Mg<sub>7</sub>La (space group P4/mmm) by r²SCAN => bulk modulus 38 GPa
HfWO<sub>5</sub> (space group Pmn2<sub>1</sub>) by MACE-MPA-0 (machine-learned potential) => bulk modulus 173 GPa
GaAl2Sb3 (space group I-4m2) by GGA-PBEsol => bulk modulus 53 GPa
CSi<sub>3</sub> (space group P3m1) by LDA => bulk modulus 117 GPa